Computed values

Crystal  System  Theory  Remark  Defect level (+1/-1) above EV of a-Al2O3 [eV]
interstitial H near the interface of amorphous Al2O3 on amorphous SiO2  2.6 Å into the amorphous Al2O3 from interface 1, bonded to 1 O at charge +1, bonded to 2 Al at charge -1  r²SCAN  one site in one model; its depth differs with its charge; the same calculation in HSE06 missed its lab check  2.72